Computed values

r²SCAN gives Ta2V [P4/mmm] an average DOS within approximately ±0.4 eV of the Fermi level of 1.443 states/eV per atom.